Simulation summary

According to LDA on r2SCAN+rVV10 geometries, a free-standing (10-10) film of 6 cation layers cut from wurtzite (P63mc) ZnO (2×1 cell, with 2 NH3 taken up on each face per 34 Å² cell) (remark: not checked against measurements; sensitive to the arrangement of H) has an abs(E_vac(top face) − E_vac(bottom face)) of 0.01 eV.
According to r2SCAN+rVV10, a surface Ti atom (bonded to 5 N, and to N of the adsorbate; 0.1 Å below the adsorbate-free surface's top heavy atom) beside intact adsorbed aniline on bare TiN(100) (coverage 0.86 per nm²) has a shortest Ti–N bond of 2.06 Å, a longest Ti–N bond of 2.13 Å and a Ti–N bond length to the adsorbate of 2.37 Å.
At the rev-vdW-DF2 level, the reaction Co(acac)2(g) + 2/3 Si3H8(g) → CoSi2(s) + 3 C2H2(g) + 4 CO(g) + 20/3 H2(g) (acac: acetylacetonate) (remark: this method missed its lab check, putting depositions too far uphill) shows an electronic contribution to the reaction energy of 11.23 eV, a free energy change of the reaction at 200 °C, 1 bar of each gas of 1.83 eV, a free energy change of the reaction at 300 °C, 1 bar of each gas of 0.18 eV and a free energy change of the reaction at 400 °C, 1 bar of each gas of -1.47 eV.
At the r²SCAN level, Fe-doped polar orthorhombic HfO2 (Pca2₁) with Fe on 6.25% of cation sites and charge-compensating vacancies on 1.56% of O sites (stress-free, one quasi-random Hf30Fe2O63 cell, single domain, axis 1 the long one and 3 along the polarization as counted from fluorite) (remark: not checked against measurements) shows a second-order elastic constant C44 of 84 GPa, a second-order elastic constant C55 of 75 GPa and a second-order elastic constant C66 of 119 GPa.
According to DD-r2SCAN, a vacancy of Ga next to interstitial H in InGaZnO4 (P2/m) (with its cations ordered, net spin 0 μB at charge 0 and 1 μB at charge -1, in a metastable form at charge 0) (remark: one charge is never the lowest (negative U); a lower electronic state was found) has a total mass-weighted distortion ΔQ (0/-1) of 3.50 amu^½ Å and a maximum ionic displacement between the 0 and -1 charge states of 0.24 Å.
According to r2SCAN+rVV10, a Si_3≡C• defect near the interface of SiO2 on the polar faces of 4H-SiC (0.8 Å into the 4H-SiC from interface 2, the C face, (000-1), of 4H-SiC against SiO2, total charge 0, reaction: C• + HF → C-F + H) (remark: one path at one site in one model; not checked against measurements) has a forward reaction barrier of 2.67 eV, a back-reaction barrier, Eb,rev of 0.73 eV and a reaction energy, ΔE of 1.95 eV.
At the PBEsol on rescaled r2SCAN geometries level, a free-standing 0.76 nm thick (100) film of Rh (Fm-3m) (4 atomic layers, 300 K, current along [011]) (remark: not checked against measurements; functionals differ widely on its moments) shows a ballistic electrical conductance per unit transverse length of 23.8 G₀/nm, a Sharvin conductance per unit area of 2.44 ×10¹⁵ S/m², an area-normalized ballistic conductance relative to bulk of 1.05 and a conductivity relative to bulk at the same constant relaxation time of 0.689.
At the r²SCAN level, an O vacancy near the interface of Hf0.5Zr0.5O2/SiO2 on Si(001) (3.7 Å into the amorphous Hf0.5Zr0.5O2 from interface 3, the second interface of SiO2 with Hf0.5Zr0.5O2, at a site bonded to 2 Hf + 1 Zr) (remark: one site in one model; a metastable level in HSE06; not converged with the cell's size; a lower structure may be missing; the same calculation in HSE06 missed its lab check) shows a Fermi energy relative to the Si VBM at which charge states +2 and +1 are equally stable of 0.34 eV.
According to r²SCAN, an O atom (bonded to 1 In and 2 Ga; 2.87 Å from the defect) at an O vacancy holding two H (charge +2; as one H on metal and a hydroxyl; the missing O was bonded to 4 Ga; nearest metals Ga at 1.8 Å, Ga at 2.0 Å, Ga at 2.2 Å, Ga at 2.2 Å and Ga at 3.3 Å) in amorphous In-Ga oxide (In:Ga = 1:2) (remark: such values missed their lab check; a learned potential made the glass) has a ¹⁷O quadrupolar coupling constant C_Q of 4.95 MHz and an asymmetry parameter η of the electric field gradient tensor of 0.28.
At the r2SCAN+rVV10 level, a rearranged model of OH-containing a-SiO2 with HCl adsorbed at an areal density of 2.8 nm⁻² (1.45 nm² cell) (remark: a rebuilt layer, which a real surface needn't reach; one patch of a glass that a learned potential made) shows a N_broken (back bonds, per cell) of 1.
According to transition-state theory on HSE06-D3(BJ)//r2SCAN+rVV10, Mo(C6H6)2 adsorbed on amorphous WO3 with 4.1 OH per nm² (a model of tungsten's native oxide) (1.46 nm² cell) (remark: not checked against measurements; a structure isn't fully relaxed; an electron probably moves on adsorption; its electronic state is in doubt; may be too low, as electrons probably enter the slab's coarsely sampled conduction band; one patch of a glass that a learned potential made; the adsorbed molecule is an ion) has an Arrhenius parameter Ea of molecular desorption at 250 °C of 1.26 eV, a log10 of the rate coefficient for molecular desorption in s⁻¹ at 150 °C of 1.5, a log10 of the rate coefficient for molecular desorption in s⁻¹ at 250 °C of 4.4, a log10 of the rate coefficient for molecular desorption in s⁻¹ at 350 °C of 6.3 and a log10 of the rate coefficient for molecular desorption in s⁻¹ at 450 °C of 7.7.
At the ωB97X-D3(BJ) level, the product complex of the gas-phase reaction Ru(EtCp)2 + Si(NH2)4 → Ru(NHSi(NH2)3)(EtCp) + EtCpH (singlet; second reactant: a molecular model of an amino group; surface modeled: silicon nitride; EtCpH: 1-ethylcyclopentadiene) shows a r(H–C) for the bond made in the reaction of 1.10 Å and a MBO of the H–C bond that forms in the reaction of 0.89.
According to ωB97X-D3(BJ), the product complex of the gas-phase reaction Si(CH3)2(N(CH3)2)2 + cyclo[NHSiH2NHSiH2] → Si(CH3)2(N(CH3)2)(cyclo[NSiH2NHSiH2]) + HN(CH3)2 (singlet; second reactant: a molecular model of a silazane ring of two Si; surface modeled: silicon nitride) has a length of the Si–N bond that is cleaved in the reaction of 3.29 Å, a MBO of the Si–N bond that breaks in the reaction of 0.00, a length of the H–N bond that is cleaved in the reaction of 2.63 Å, a MBO of the H–N bond that breaks in the reaction of 0.00, a r(Si–N) for the bond made in the reaction of 1.71 Å and a MBO of the Si–N bond that forms in the reaction of 1.14.
At the r²SCAN level, a Ru interstitial defect in 4H-carborundum (remark: the spin is unsure; a lower state may be missing) shows an on-site magnetic moment of Ru in the -1 charge state, integrated over the PAW sphere of 0.33 Bohr magnetons.
According to LC-ωPBE-D3(BJ)/SMD//B3LYP-D4 with no outer waters, the aqueous equilibrium [Au(SO3)(H2O)]⁻ + SO3²⁻ ⇌ [Au(SO3)2]³⁻ + H2O (ligand, in any protonation state: sulfite) (remark: the same calculation in ωB97M-V/SMD missed its lab check; the method's mean absolute error on like measurements is 8.8 log units) has a base-10 logarithm of the binding constant K at 25 °C of 17.9.
At the RPBE on rescaled PBEsol geometries level, the (3-1-20) surface of Ru (P63/mmc) (unreconstructed, terrace ending in a close pair of planes, vicinal to (10-10), second lowest-energy edge termination in PBEsol, whose least coordinated atom is Ru with 5 neighbours) (remark: not checked against measurements) shows a surface formation energy of 3.06 J m-2.